DFT results

Task: estimate the r²SCAN result for monoclinic In3Al4AsSb6 (No. 8).
Answer: length of lattice vector a 7.683 Å, b 4.435 Å and unit-cell parameter c 25.51 Å

Q: What does r²SCAN give for the point defect Ta_Nb (site 2 of 2) in monoclinic Ca2Nb3O8 (No. 12) (1-in-6 replacement)?
A: The length of lattice vector a is 11.62 Å, the b is 6.216 Å, the unit-cell parameter c is 5.097 Å, the mean dopant-site bond length (CN = 6) is 2.010 Å and the volume change per atom is 0.243 %.

Task: estimate the r2SCAN+D3(BJ) result for trigonal ZrSn2S3Se3 (No. 156).
Answer: length of lattice vector a 3.744 Å and unit-cell parameter c 18.23 Å

Q: What does r²SCAN give for the point defect Sb_Cd (site 1 of 4) in trigonal Cd4Zn2S5Se (No. 156) (1-in-12 replacement)?
A: The length of lattice vector a is 4.036 Å, the unit-cell parameter c is 20.56 Å, the mean dopant-site bond length (CN = 4) is 2.764 Å and the volume change per atom is 0.897 %.

Task: estimate the r²SCAN result for baddeleyite-type TiO2 (P21/c).
Answer: length of lattice vector a 4.804 Å, b 4.866 Å, unit-cell parameter c 5.041 Å and β (conventional cell) 99.87 °

Q: What does r²SCAN give for the point defect Hg_Cu in tetragonal Cu2MnGeS4 (No. 121) (1-in-8 replacement)?
A: The length of lattice vector a is 5.430 Å, the unit-cell parameter c is 10.59 Å, the mean dopant-site bond length (CN = 4) is 2.527 Å and the volume change per atom is 2.793 %.

Task: estimate the HSE result for the point defect Co_Ni (site 1 of 2) in monoclinic Mg2Ni3O8 (No. 12) (1-in-6 replacement).
Answer: length of lattice vector a 9.958 Å, b 5.555 Å, unit-cell parameter c 4.731 Å, mean dopant-site bond length (CN = 6) 1.851 Å and volume change per atom -0.218 %

Task: estimate the r²SCAN result for a sheet of InGaTe2.
Answer: length of lattice vector a 4.205 Å and thickness between the outermost atoms 5.268 Å

Q: What does r²SCAN give for tetragonal ordered BaIn2.5Al1.5 (No. 115)?
A: The length of lattice vector a is 4.841 Å, the unit-cell parameter c is 11.74 Å, the ρ is 5.612 g/cm³, the average nearest-neighbor distance is 2.984 Å and the average distance from Al to its 4 nearest neighbors is 2.792 Å.

Q: What does r²SCAN give for the point defect Ta_Ti (site 2 of 3) in monoclinic MgTi5Ni6 (No. 12) (1-in-10 replacement)?
A: The length of lattice vector a is 7.421 Å, the b is 12.71 Å, the unit-cell parameter c is 4.240 Å, the mean dopant-site bond length (CN = 8) is 2.555 Å and the volume change per atom is 0.955 %.

Task: estimate the r²SCAN result for hexagonal V5P3 (No. 193).
Answer: length of lattice vector a 6.910 Å and unit-cell parameter c 4.780 Å

Task: estimate the r²SCAN result for the point defect Al_Sn (site 2 of 2) in trigonal Sn3Sb2Se6 (No. 162) (1-in-9 replacement).
Answer: length of lattice vector a 6.996 Å, unit-cell parameter c 7.525 Å, mean dopant-site bond length (CN = 6) 2.639 Å and volume change per atom 0.055 %

Task: estimate the HSE result for P substituting for O (6-fold site) in CsNaTiO3 (Cmcm) (1 in 18).
Answer: length of lattice vector a 5.965 Å, b 13.52 Å, unit-cell parameter c 5.554 Å, mean distance between the dopant and the closest atom 2.401 Å and volume change per atom 16.90 %

Q: What does r²SCAN give for the point defect Hg_Au (site 2 of 2) in orthorhombic Au3Cu (No. 59) (1-in-24 replacement)?
A: The length of lattice vector a is 4.688 Å, the b is 5.652 Å, the unit-cell parameter c is 4.913 Å, the mean dopant-site bond length (CN = 12) is 2.877 Å and the volume change per atom is 0.644 %.

Q: What does HSE give for HfTi3Pd4In2Sb2 (C2)?
A: The length of lattice vector a is 8.745 Å, the b is 12.44 Å, the unit-cell parameter c is 6.181 Å, the ρ is 8.517 g/cm³, the average nearest-neighbor distance is 2.663 Å and the average distance from Hf to its 10 nearest neighbors is 2.947 Å.

Q: What does r²SCAN give for tetragonal CaRhIrSn2 (No. 129)?
A: The length of lattice vector a is 4.462 Å, the unit-cell parameter c is 10.81 Å, the ρ is 8.834 g/cm³, the average nearest-neighbor distance is 2.773 Å and the minimum atomic pair distance r_min is 2.593 Å.